Calculated properties

Q: What does GGA-PBEsol give for a Pb_Ga center in Ga2Ba3Ge2 (Immm) (1 of 10 replaced)?
A: The energy of substitution is 0.3 eV.

Q: What does HSE give for NbTaSr2O6 (Fm-3m) (remark: doubtful: it includes the strain energy of another functional's geometry)?
A: The formation enthalpy is -2.9 eV per atom.

Q: What does r²SCAN give for a Fe3Mn(0001) slab (P63/mmc) (9.7-Å-thick slab)?
A: The work function is 4.7 eV.

Q: What does HSE give for Fe4ULiP4 (Cmmm)?
A: The calculated bandgap is 0.0 eV.

Task: estimate the r²SCAN result for a Nb3AsP2(100) slab (Fdd2) (4.8-Å-thick slab).
Answer: work function 4.5 eV

Task: estimate the r²SCAN result for Al8Ga4PtPdLa2 (I4/mmm) (remark: doubtful: the k-mesh, or the interpolation on it, may be too coarse).
Answer: lattice parameter a 6.066 Å and c-axis length 16.42 Å

Q: What does DFT-LDA give for Ti substituting for Zr in HfZrSbAs (P63mc) (1 in 8) (remark: doubtful: it includes the strain energy of another functional's geometry)?
A: The energy of substitution is 0.7 eV.

Q: What does MACE-MPA-0 (machine-learned potential) give for AlCu2Sc (Fm-3m)?
A: The mean atomic volume is 15 Å³ per atom.

Q: What does GGA-PBEsol give for the (100) surface of In3Ga2Te3Se2 (I4/mmm) (6.2 Å film)?
A: The near-Fermi-level density of states (DOS, window half-width ≈ 0.2 eV) is 0.394 states/eV per atom.

Task: estimate the BEEF-vdW result for a (101)-oriented film of Co2GdB2 (≈10 Å thick, Co → Pt substitution at the outermost Co sites).
Answer: near-Fermi-level density of states (DOS, window half-width ≈ 0.2 eV) 0.672 states/eV per atom, spin polarisation near the Fermi level 0.19 % and highest spin magnetic moment among all atomic sites 6.794 μ_B

Task: estimate the PET-OMat-S (machine-learned potential) result for a neutral C vacancy (site 1 of 5) in Hf6TiC5N2 (Cm) (42-atom cell, from the pure elements).
Answer: defect formation enthalpy ΔHf 1.3 eV

Task: estimate the r2SCAN+rVV10 result for Ta substituting for Sn in a sheet of SnTeS4 (1 in 12).
Answer: E_vac − E_CBM 5.3 eV

Q: What does HISS+SOC give for the (001) surface of Sc4BBi2 (I4/mmm) (22.4 Å film)?
A: The calculated bandgap is 0.0 eV.

Q: What does r2SCAN+SOC give for Pb substituting for In in Au2CuIn (I-4m2) (1 in 9)?
A: The near-Fermi-level density of states (DOS, window half-width ≈ 0.4 eV) is 0.281 states/eV per atom.

Task: estimate the r2SCAN+rVV10 result for a 2H-barium nickel trioxide(11-20) slab (P63/mmc) (8.4-Å-thick slab).
Answer: ionisation energy 5.2 eV

Q: What does r2SCAN+D3(BJ)-ATM give for a neutral Br vacancy in Zn2PBr (P-4m2) (32-atom cell)?
A: The total magnetization of the cell is 0.995 μ_B and the highest spin magnetic moment among all atomic sites is 0.027 μ_B.